Q: What does r2SCAN+rVV10 give for WScAs3 (No. 31)?
A: The magnetic moment per atom is 0.00 μB per atom.

Task: estimate the r2SCAN+U result for LuCuMn2O4 (P-3m1).
Answer: magnetic moment per atom 0.00 μB per atom

Task: estimate the r2SCAN+rVV10 result for Cr4SeS5 (No. 1) (remark: the magnetic order is undecided).
Answer: magnetic moment per atom 0.00 μB per atom

Task: estimate the r²SCAN result for ZnPd7Mn13 (No. 44).
Answer: magnetic moment per atom 0.19 μB per atom

Task: estimate the r2SCAN+rVV10 result for CdZn2TeSe2 (Imm2).
Answer: magnetic moment per atom 0.00 μB per atom

Q: What does r²SCAN give for AuLi15 (No. 187)?
A: The magnetic moment per atom is 0.00 μB per atom.

Task: estimate the GGA-PBEsol result for Cr23C6-type Ni23B6 (remark: the magnetic order is undecided).
Answer: magnetic moment per atom 0.06 μB per atom

Q: What does r2SCAN+rVV10 give for LaAsSe (No. 12)?
A: The magnetic moment per atom is 0.00 μB per atom.

Q: What does r²SCAN give for ZnFe3La4Si4 (No. 111) (remark: the magnetic order is undecided)?
A: The magnetic moment per atom is 0.12 μB per atom.

Q: What does r²SCAN give for ZnPdF6 (R-3)?
A: The magnetic moment per atom is 0.00 μB per atom.

Task: estimate the r2SCAN+U result for NiGeRuO5 (No. 62).
Answer: magnetic moment per atom 0.00 μB per atom

Task: estimate the HSEsol result for GaCuCs2Cl6 (No. 225).
Answer: magnetic moment per atom 0.00 μB per atom

Q: What does r2SCAN+rVV10 give for CPN3 (No. 62)?
A: The magnetic moment per atom is 0.00 μB per atom.

Task: estimate the r2SCAN+rVV10 result for RuTaO5 (Cc).
Answer: magnetic moment per atom 0.00 μB per atom

Q: What does r2SCAN+rVV10 give for TiAu2CuSe4 (No. 166) (remark: the magnetic order is undecided)?
A: The magnetic moment per atom is 0.04 μB per atom.

Q: What does r²SCAN give for OsHfB2 (No. 62)?
A: The magnetic moment per atom is 0.00 μB per atom.